Calculated properties

Calculations on BrLu3O4 [P4/mmm, tetragonal] with DFT-HSE06 yield a theoretical electronic band gap of 2.43 eV. With HSEsol, we obtain for Nb2Pd3 [Immm] a theoretical electronic band gap of 0.00 eV. With DFT-HSE06, we obtain for Ni3ZnAl2 [P4/mmm] a theoretical electronic band gap of 0.00 eV. Calculations on Al3IrPd2Y3 [P-62m, hexagonal] with SCAN yield a theoretical electronic band gap of 0.00 eV. Calculations on O11Sb2Ti4 [C2/m, monoclinic] with DFT-HSE06 yield a theoretical electronic band gap of 3.15 eV. Calculations on SnGeTiO6 [P312] (on the lattice of SnGeSiO6) with evGW0@r²SCAN yield a theoretical electronic band gap of 5.60 eV. With GW (G₀W₀@r²SCAN), we obtain for MgZn3Se2Te2 [P3m1] (-3.6% biaxial strain in the (0001) plane, other dimensions held) a theoretical electronic band gap of 2.12 eV. With RS-DDH, we obtain for scandium(III) sulfide [R-3c, rhombohedral] (+0.8% biaxial strain parallel to (11-20)) a theoretical electronic band gap of 2.57 eV. In experiments on unstrained Sc2S3 (Fddd), the band gap is 2.8 eV.